DFT results

r2SCAN-L gives BiLa2As (P4/mmm) a calculated band gap of 0.00 eV.

PET-OMat-S (machine-learned potential) predicts that Sn5Ti3 (Pmmm) has a bulk modulus of 82 GPa.

DFT (r2SCAN) predicts that Co6Ir3MoNb2 (Pmmm) (remark: doubtful: the cells may be in different spin or electronic states, so their differences needn't come from the stated change) has a net magnetic moment of 0.28 μB per atom.

WC predicts that VAgS2 (P6_3/mmc) (remark: doubtful: it includes the strain energy of another functional's geometry) has a formation energy of -0.68 eV per atom.